First-principles data

Q: What does r2SCAN give for KVCl₃ [P6₃/mmc]?
A: The mass per unit volume is 2.63 g/cm³, the energy above the lowest-energy combination of other phases is -26 meV per atom and the cohesive energy Ec is 3.83 eV per atom.

Task: estimate the PBE result for Li₃Mg₂Sn [P6₃/mmc].
Answer: net magnetic moment μ 0.00 μ_B/atom

Q: What does DD-r2SCANH with spin-orbit coupling give for Cs2Li2HfTe4 [C222]?
A: The offset of the lowest direct gap above the band gap computed with DD-r²SCANH is 0.27 eV.

Task: estimate the r2SCAN result for LuMg [Fd3̄m].
Answer: net magnetic moment μ 0.00 μ_B/atom

Task: estimate the HSEsol result for Sr₂SiSe₄ [P2₁/c].
Answer: calculated direct band gap 3.35 eV, mass per unit volume 4.52 g/cm³ and energy above the lowest-energy combination of other phases 44 meV per atom

Q: What does r2SCAN give for BaCaIrH₅ [C2/m]?
A: The mean atomic volume is 14.0 A^3/atom.

Q: What does HSE06 give for BaLaPS [Pnma]?
A: The calculated VBM–CBM gap is 1.48 eV.

Task: estimate the HSE06 result for SrPbZr2S6 [Pmc21].
Answer: calculated direct band gap 1.87 eV

Task: estimate the r2SCAN+U result for LiCo(CO₃)₂ [R3̄].
Answer: mean atomic volume 8.5 A^3/atom

Q: What does r2SCAN give for Fe₂NiIrPt [Cm]?
A: The site magnetic moment (max.) is 3.25 μ_B, the magnetization is 1.43 T, the modulus of the electron spin polarization P(EF) is 33 % and the energy gain of the FM state over the most stable alternative spin configuration is 33.7 meV per magnetic atom.

Q: What does r2SCAN give for BaIr₂Si₂ [I4/mmm]?
A: The mean atomic volume is 20.5 A^3/atom.

Q: What does r2SCAN give for Ni₃In₂S₂ shandite?
A: The shear modulus μ is 41 GPa and the elastic modulus is 105 GPa.

Q: What does r2SCAN give for KFe₂P₂ [I4/mmm]?
A: The site magnetic moment (max.) is 2.45 μ_B, the magnetization is 0.00 T, the modulus of the electron spin polarization P(EF) is 0.0 % and the energy gain of the FM state over the most stable alternative spin configuration is -203.7 meV per magnetic atom.

Task: estimate the PBE0 result for KSc2F7 [Cmmm].
Answer: calculated VBM–CBM gap 9.11 eV

Q: What does r2SCAN, static, by perturbation theory give for Li2SrGeS4 [I-42m]?
A: The static powder SHG coefficient is 6.04 pm/V and the maximum co-polarised NLO coefficient d in the static limit is 8.26 pm/V.

Task: estimate the PBE result for CoB [Pnma].
Answer: ΔEf -0.09 eV per atom